Computed values

Hf₅MoRu₄ (110) in No. 123, 6.8 Å thick film by DFT-PBEsol => surface energy 2.60 J/m2
Fe₅Ir (101) in No. 123, 8.0 Å thick film by optB88-vdW => net magnetic moment 2.40 μB/atom
Li2SeO4 in P4122 by DFT-PBEsol (remark: doubtful) => formation energy -1.41 eV/atom; vs lab value: Li2SeO4 (R-3): formation enthalpy = -1127.7 kJ/mol, or -1.6697 eV/atom (single crystal, 298.15 K, solution calorimetry)
LaZn₅Ga₇ in No. 5, neutral Zn vacancy defect (v_{Zn}) (next to 7 Ga and 3 Zn), pure-element reservoirs, 26-atom supercell by PET-OMAD-S (machine-learned potential) => formation energy -0.23 eV
YAuCuSi₂, (100)-oriented slab, ca. 10 Å thick, outermost gold exchanged for palladium by DFT-r2SCAN => work function 4.28 eV
In₅GaP₅As in No. 25, neutral P vacancy defect (v_{P}) (site 1 of 5), pure-element reservoirs, 24-atom supercell by BLYP (remark: doubtful: it includes the strain energy of another functional's geometry) => formation energy 1.62 eV
La₃AgSnS₇ in No. 173 by evGW@r2SCAN => calculated widest gap near the Fermi level 4.283 eV, calculated gap between filled and empty levels 4.283 eV
ordered Sn₀.₁Ge₀.₉ in No. 8, substitutional In impurity at the Ge site (In_{Ge}) (site 4 of 5), 1 out of 27 by DFT-r2SCAN => density of states within about 0.4 eV of the Fermi level 0.130 states/eV per atom
MnFe₂Al in No. 139, substitutional Bi impurity at the Mn site (Bi_{Mn}), 1 out of 8 by DFT (LDA) => net spin moment of the cell 2.011 μB, largest spin moment on one atom 2.101 μB
Bi₂S₃O₁₂ in No. 15, substitutional Ge impurity at the Bi site (Ge_{Bi}), 1 out of 4 by DFT-PBEsol => net spin moment of the cell 1 μB
Rb₂TiF₅ in No. 71 by DFT (LDA) => net magnetic moment 0.12 μB/atom
NiAl₂O₄ in No. 141, substitutional Rh impurity at the Al site (Rh_{Al}), 1 out of 8 by DFT (LDA) (remark: doubtful: it includes the strain energy of another functional's geometry) => substitution energy 5.78 eV
RbEuS₂O₈ in No. 15, neutral S vacancy defect (v_{S}), pure-element reservoirs, 48-atom supercell by SevenNet-0 (machine-learned potential) => formation energy 9.00 eV
MnRhCl₆ in No. 5, isolated sheet, 2L by DFT (LDA) => net magnetic moment 0.50 μB/atom
SrPd6Sb4 in P-6m2, neutral Pd vacancy (11-fold site), 33-atom cell, from the pure elements by vdW-DF-cx (remark: doubtful: it includes the strain energy of another functional's geometry) => formation energy 1.04 eV
Ir2W2PO9 in Pm, middle pair by DFT-r2SCAN => shortest distance between the two P atoms 3.735 Å
Hf6Ga2N in P-3m1 by rVV10 => volume 18.6 Å³/atom
AuAg₂In in No. 123, neutral Au vacancy defect (v_{Au}), supercell of 32 atoms by DFT-r2SCAN => mean outward shift of the defect site's first shell of neighbours -0.029 Å, largest shift of a host atom 0.093 Å
GaAl₅Sb₆ in No. 146, substitutional Cd impurity at the Ga site (Cd_{Ga}), 1 out of 4 by DFT-r2SCAN (remark: doubtful) => substitution energy 0.73 eV
Cu₂GeSTe₂ in No. 8 by DFT-r2SCAN => volume 23.8 Å³/atom
Ca₂Mg₅Y in No. 139 by DFT-r2SCAN => density of states within about 0.4 eV of the Fermi level 0.653 states/eV per atom
La₈AgGa₂ in No. 2, neutral Ga vacancy defect (v_{Ga}), supercell of 33 atoms by DFT-PBEsol => density of states within about 0.4 eV of the Fermi level 1.218 states/eV per atom
MnFeAlB₂ in No. 12 by optB88-vdW => density of states within about 0.4 eV of the Fermi level 0.513 states/eV per atom, spin polarisation near the Fermi level 27.42 %, largest spin moment on one atom 1.024 μB
Sr₃Pt₇Au₂ in No. 12, neutral Pt vacancy defect (v_{Pt}) (6-fold site), pure-element reservoirs, 36-atom supercell by DFT-PBEsol (remark: doubtful: it relaxed to a cell whose proportions differ from the given one's by over 8%) => formation energy 2.02 eV